DFT results

## double perovskite Ca2INaO6(0 0 1)
DD-RSH-CAM, as a correction to r2SCAN+rVV10 results
IP (DD-RSH-CAM): 6.88 eV
DD-RSH-CAM electron affinity: -0.27 eV